Computed values

We ran r2SCAN ΔSCF on HSE06 geometries on an N atom (bonded to 3 Si at 1.75 to 1.77 Å; 2.2 Å from the defect's centre; 4.4 Å into the amorphous Si3N4 from the interface) at interstitial H (charge -1; 4.6 Å into the amorphous Si3N4 from the interface) in a stack of Si₃N₄ on (001)-oriented Si (remark: atoms' shifts narrowly missed their lab check; one small model of the interface) and found that its EB − ⟨EB⟩ for N 1s (average taken inside the amorphous Si₃N₄ without the defect) is -0.29 eV.

We ran r2SCAN ΔSCF on HSE06 geometries on an N atom (bonded to 2 Si at 1.72 Å and 1 Ga at 1.90 Å; 2.8 Å from the defect's centre; 1.2 Å into the amorphous Si3N4 from the interface at the Ga face (0001) of GaN) at an N dangling bond (backed by two Si and one Ga) (charge 0; spin moment 1 μB; 1.3 Å into the amorphous Si3N4 from the interface at the Ga face (0001) of GaN) in a stack of Si₃N₄/GaN system (polar GaN orientations) (remark: atoms' shifts narrowly missed their lab check; one small model of the interface; the mean of any spin-split line; the carrier is trapped on other atoms nearby; includes this model's interface dipole) and found that its N 1s core-level shift relative to the mean binding energy inside defect-free GaN is -0.49 eV.

We ran PBEsol ΔSCF on r2SCAN geometries on zirconium on the aluminum site neighboring a native nitrogen interstitial in aluminium nitride (charge 0, atom: N with 1 N at 1.48 Å, 2 Al at 1.78 to 1.91 Å and 1 Zr at 2.08 Å, part of the defect) (remark: such values missed their lab check; less sure, as charge may have moved towards the hole) and found that its N 1s core-electron binding energy shift (ΔCEBE) relative to the pristine lattice is 0.24 eV.

We ran HSE06 ΔSCF on an N atom (bonded to 1 Ge at 1.90 Å and 3 Ga at 1.98 to 2.00 Å; bonded to the added Ge; 1.5 Å into the GaN from the interface at the Ga face (0001) of GaN) at a Ga dangling bond (backed by three N) with Ge in place of the Ga (charge +1; spin moment 1 μB; 0.9 Å into the GaN from the interface at the Ga face (0001) of GaN) in a stack of Al₂SiO₅ layer on the (0001) surface of GaN (remark: atoms' shifts narrowly missed their lab check; one small model of the interface; the mean of any spin-split line) and found that its ΔEB(N 1s) relative to the same atom in the defect-free system is 0.96 eV.

We ran PBEsol ΔSCF on r2SCAN geometries on hafnium on the lanthanum site neighboring nitrogen on the oxygen site in A-lanthanum(III) oxide (charge -2, on the O site with 4 La at 2.37 to 2.45 Å, atom: N with 1 Hf at 2.02 Å and 4 La at 2.44 to 3.28 Å, part of the defect) (remark: such values missed their lab check) and found that its N 1s core-level binding energy shift relative to substitutional N on the O site in charge state -1 is 0.15 eV.

We ran HSE06 ΔSCF on r2SCAN geometries on fluorine on the nitrogen site neighboring zinc on the gallium site in gallium(III) nitride (charge +1, atom: N with 3 Ga at 1.91 to 1.93 Å and 1 Zn at 1.95 Å, 1.9 Å from the defect) (remark: such values missed their lab check) and found that its N 1s core-electron binding energy shift (ΔCEBE) relative to the pristine lattice is 0.03 eV.

We ran r2SCAN ΔSCF on a vacant boron site neighboring interstitial hydrogen in h-boron nitride (No. 194) (at the measured lattice, charge -2, atom: N with 1 H at 1.06 Å and 2 B at 1.40 to 1.41 Å, 1.1 Å from the defect) (remark: such values missed their lab check) and found that its N 1s core-electron binding energy shift (ΔCEBE) relative to the pristine lattice is -2.61 eV, its initial-state component of the nitrogen 1s XPS chemical shift, referenced to the defect-free host is -2.59 eV and its ΔEB(N 1s) due to final-state effects (vs. the pristine host) is -0.02 eV.

When an N atom (in C11H22HfN3; bonded to 2 C and Hf; one of 2 alike) of reacted HfCp(NMe2)3 (split into C11H22HfN3 (on Al and Ru) and H (on Ru)) on RuAl(110) (clean surface) (surface coverage 1.00 nm⁻²) is calculated with PBEsol ΔSCF on r2SCAN+rVV10 geometries (remark: not checked against measurements; other products may be lower; the hole is probably overscreened in this small cell), the core-level N 1s binding-energy shift (relative to N bonded to 2 C and Hf in gaseous HfCp(NMe2)3, a mean over 3 such atoms, after adding the adsorbate-free surface's work function) is -0.28 eV.

We ran r2SCAN ΔSCF on an N atom (bonded to 1 Ta at 1.97 Å and 2 Hf at 2.02 to 2.08 Å; 0.2 Å from the defect's centre; 1.9 Å into the monoclinic HfO2(001) from the electrode's outer plane) at an O vacancy (2.0 Å into the monoclinic HfO2(001) from the electrode's outer plane) in a stack of monoclinic HfO2(001) between TaN(001) electrodes (remark: atoms' shifts narrowly missed their lab check; one small model of the interface; the stack has a lower, rebuilt form; atoms move off their sites) and found that its ΔEB(N 1s) relative to the same atom in the defect-free system is -0.49 eV.

When an N atom (bonded to 4 Ga at 1.88 to 2.04 Å; 1.9 Å from the defect's centre; 1.5 Å into the GaN from the interface at the Ga face (0001) of GaN) at a Ga dangling bond (backed by three N) (charge +1; 1.2 Å into the GaN from the interface at the Ga face (0001) of GaN) in a stack of HfO₂ layer on the (0001) surface of GaN is calculated with PBEsol ΔSCF on HSE06 geometries (remark: atoms' shifts narrowly missed their lab check; one small model of the interface), the ΔEB(N 1s) relative to the same atom in the defect-free system is 0.71 eV, the initial-state part of the defect-induced N 1s BE shift (same atom, with vs. without the defect) is 0.76 eV and the final-state (screening) contribution to the N 1s binding energy shift relative to the same atom in the defect-free structure is -0.05 eV.

When an N atom (in C2H6N; bonded to 2 C, and to 2 Ru of the surface) of the adsorbed product of the step SiMe3(NMe2) → SiMe3* + NMe2* on uncovered (0001) face of ruthenium (surface coverage 0.99 nm⁻²) is calculated with PBEsol ΔSCF on r2SCAN+rVV10 geometries (remark: not checked against measurements; the product may have lower forms), the core-level N 1s binding-energy shift (relative to N bonded to 2 C and Si in gaseous SiMe3(NMe2), after adding the adsorbate-free surface's work function) is -0.03 eV.

We ran r2SCAN ΔSCF on r2SCAN+rVV10 geometries on an N atom (in a molecule with no bond to the surface; bonded to 2 C and Zr; one of 4 alike) of intact adsorbed Zr(NEtMe)4 on α-cristobalite SiO2(101) with 4.9 single silanols per nm² (coverage 0.61 per nm²) (remark: not checked against measurements; at best metastable, as a reacted form is lower) and found that its ΔEB(N 1s) relative to N bound to 2 C and Zr in TEMAZr vapor is 0.28 eV, its initial-state part of the N 1s shift (relative to N bonded to 2 C and Zr in gaseous Zr(NEtMe)4) is 0.75 eV and its final-state (screening) part of the N 1s shift (relative to N bonded to 2 C and Zr in gaseous Zr(NEtMe)4) is -0.47 eV.

We ran r2SCAN ΔSCF on HSE06 geometries on an N atom (bonded to 4 Ga at 1.96 to 2.00 Å; 2.9 Å from the defect's centre; 1.6 Å into the GaN from the interface at the Ga face (0001) of GaN) at an N vacancy (charge -1; 3.9 Å into the GaN from the interface at the Ga face (0001) of GaN) in a stack of SiO₂/GaN system (polar GaN orientations) (remark: atoms' shifts narrowly missed their lab check; one small model of the interface) and found that its ΔEB(N 1s) relative to the same atom in the defect-free system is -0.49 eV.

When an N atom (in C8H24N4Ta; bonded to 2 C and Ta; one of 4 alike) of the adsorbed product of the step O-H* + Ta(NMe2)5 → O-Ta(NMe2)4* + HNMe2 on hydroxylated anatase TiO₂(001) surface (4.7 terminal OH/nm²) (surface coverage 0.78 nm⁻²) is calculated with r2SCAN ΔSCF on r2SCAN+rVV10 geometries (remark: not checked against measurements; the real surface's full reconstruction is left out; the product may have lower forms), the shift of the N 1s binding energy relative to N bonded to 2 C and Ta in gaseous Ta(NMe2)5, mean over 5 alike atoms is 0.78 eV, the ground-state (initial-state) contribution to the N 1s binding-energy shift relative to N bonded to 2 C and Ta in gaseous Ta(NMe2)5, averaged over 5 such atoms is 1.75 eV and the final-state contribution to the N 1s core-level shift vs. N bonded to 2 C and Ta in gas-phase Ta(NMe2)5, averaged over 5 such atoms is -0.97 eV.

When an N atom (bonded to H and 2 C, and to Si of the surface) of intact adsorbed HNMe2 on clean β-Si₃N₄(101̄0) surface (surface coverage 0.76 nm⁻²) is calculated with HSE06 ΔSCF on r2SCAN+rVV10 geometries (remark: not checked against measurements; a bond of the surface opens), the N 1s core-level shift relative to N bonded to H and 2 C in gas-phase HNMe2 is 3.21 eV.

When an N atom (bonded to 3 Si at 1.68 to 1.86 Å; 2.9 Å from the defect's centre; 6.3 Å into the amorphous Si3N4 from the other interface) at an N vacancy (charge -3; 6.2 Å into the amorphous Si3N4 from the interface) in a stack of SiO2 on Si3N4 is calculated with r2SCAN ΔSCF on HSE06 geometries (remark: atoms' shifts narrowly missed their lab check; one small model of the interface; not converged with the cell's size), the EB − ⟨EB⟩ for N 1s (average taken inside the amorphous Si₃N₄ without the defect) is -2.30 eV.

When an N atom (bonded to N and C, and to Hf of the surface) of intact adsorbed benzotriazole on bare monoclinic HfO2(-111) (coverage 0.76 per nm²) is calculated with PBEsol ΔSCF on r2SCAN+rVV10 geometries (remark: not checked against measurements; at best metastable, as a reacted form is lower; less sure, as electrons probably drifted into a level that the hole pulls down), the core-level N 1s binding-energy shift (relative to N bonded to N and C in gaseous benzotriazole) is 0.85 eV.

When an N atom (bonded to N, and to 2 Ta of the surface) of intact adsorbed N2 on structurally distorted (100)-oriented cubic TaN with a bare surface (surface coverage 0.65 nm⁻²) is calculated with RPBE ΔSCF on r2SCAN+rVV10 geometries (remark: not checked against measurements; the thin slab distorts; the surface is metastable, as it has a lower form; the slab is probably too thin, so it may be 0.4 eV off), the N 1s XPS BE shift (ref. N bonded to N in N₂ gas, adsorbate-free surface WF added) is -7.76 eV.

When an N atom (in C9H24HfN3; bonded to 2 C and Hf, and to Mo of the surface) of reacted Hf(NEtMe)4 (split into C9H24HfN3 (on Mo and O) and C3H8N (on Mo)) on Mo(110), with half a layer of O in threefold hollows (2×1) (coverage 0.55 per nm²) is calculated with r2SCAN ΔSCF on r2SCAN+rVV10 geometries (remark: not checked against measurements; other products may be lower), the core-level N 1s binding-energy shift (relative to N bonded to 2 C and Hf in gaseous Hf(NEtMe)4, after adding the adsorbate-free surface's work function) is 0.42 eV, the initial-state part of the N 1s shift (relative to N bonded to 2 C and Hf in gaseous Hf(NEtMe)4, after adding the adsorbate-free surface's work function) is 2.54 eV and the final-state (screening) part of the N 1s shift (relative to N bonded to 2 C and Hf in gaseous Hf(NEtMe)4, after adding the adsorbate-free surface's work function) is -2.12 eV.

When an N atom (bonded to 4 Ga at 1.93 to 1.97 Å; 3.2 Å from the defect's centre; 6.1 Å into the GaN from the interface at the N face (000-1) of GaN) at an N vacancy (charge +1; 6.2 Å into the GaN from the interface at the N face (000-1) of GaN) in a stack of epitaxial Al₀.₂₅Ga₀.₇₅N on GaN(0001) with no misfit strain relaxation is calculated with PBEsol ΔSCF on HSE06 geometries (remark: atoms' shifts narrowly missed their lab check; one small model of the interface; the alloy is an ordered stand-in), the ΔEB(N 1s) relative to the same atom in the defect-free system is 0.36 eV, the initial-state part of the defect-induced N 1s BE shift (same atom, with vs. without the defect) is 0.45 eV and the final-state (screening) contribution to the N 1s binding energy shift relative to the same atom in the defect-free structure is -0.09 eV.

We ran PBEsol ΔSCF on r2SCAN+rVV10 geometries on an N atom (in C8H26HfN4; bonded to 2 C and Hf; one of 2 alike) of reacted Hf(NMe2)4 (turned into C8H26HfN4 (with H2 from the slab, on O)) on OH-terminated m-ZrO₂(001) (7.5 bridging OH nm⁻²) (surface coverage 0.93 nm⁻²) (remark: not checked against measurements; other products may be lower) and found that its N 1s ΔBE (ref.: N bound to 2 C and 1 Hf in gaseous Hf[N(CH3)2]4) is -0.35 eV.

We ran PBEsol ΔSCF on r2SCAN geometries on nitrogen on the carbon site neighboring titanium on the silicon site in 4H-carborundum (4H polytype, charge +1, on the C site with 4 Si at 1.88 to 1.90 Å and the Si site with 4 C at 1.88 to 1.89 Å, atom: N with 3 Si at 1.86 to 1.87 Å and 1 Ti at 2.03 Å, part of the defect) (remark: such values missed their lab check) and found that its N 1s core-level binding energy shift relative to substitutional N on the C site in charge state +1 is -0.48 eV.

We ran HSE06 ΔSCF on r2SCAN+rVV10 geometries on an N atom (in C8H25N4Zr; bonded to H, 2 C and Zr) of reacted Zr(NMe2)4 (turned into C8H25N4Zr (with H from the slab, on O)) on Al₂O₃ (amorphous, 7.2 surface OH per nm²) (surface coverage 0.45 nm⁻²) (remark: not checked against measurements; one small patch, and a learned potential made the glass; the surface is metastable, as it has a lower form; other products may be lower) and found that its N 1s binding energy shift with respect to N bound to 2 C and one Zr in gas-phase TDMAZr is 1.61 eV.

We ran PBEsol ΔSCF on r2SCAN+rVV10 geometries on an N atom (in C4H13N2Si; bonded to 2 C and Si) of the adsorbed product of the step SiH(NMe2)3 → SiH(NMe2)2* + NMe2* on bare wurtzite ZnO(10-10) (coverage 0.75 per nm²) (remark: not checked against measurements; the product may have lower forms) and found that its N 1s core-level shift relative to N bonded to 2 C and Si in gas-phase SiH(NMe2)3 is 0.68 eV.

We ran HSE06 ΔSCF on r2SCAN geometries on nitrogen on the phosphorus site neighboring interstitial hydrogen in indium(III) phosphide (charge +1, atom: N with 1 H at 1.03 Å and 3 In at 2.25 Å, part of the defect) (remark: such values missed their lab check; one k-point can split like atoms by about 0.3 eV) and found that its N 1s core-level binding energy shift relative to substitutional N on the P site in charge state 0 is 0.90 eV.

When an N atom (in C6H18N3Ti; bonded to 2 C and Ti; accepting an H bond from N; one of 2 alike) of the adsorbed product of the step N-Ti(NEtMe)3* + NH3 → N-Ti(NH2)(NEtMe)2* + HNEtMe (earlier: Ti(NEtMe)4 binds at N-H and loses NEtMe as HNEtMe) on TiN(111), with a full layer of NH in the places of the next N (coverage 1.08 per nm²) is calculated with r2SCAN ΔSCF on r2SCAN+rVV10 geometries (remark: not checked against measurements; an idealized termination; the product may have lower forms; the hole is probably overscreened in this small cell), the core-level N 1s binding-energy shift (relative to N bonded to 2 C and Ti in gaseous Ti(NEtMe)4, after adding the adsorbate-free surface's work function) is -2.28 eV and the final-state (screening) part of the N 1s shift (relative to N bonded to 2 C and Ti in gaseous Ti(NEtMe)4, after adding the adsorbate-free surface's work function) is -1.53 eV.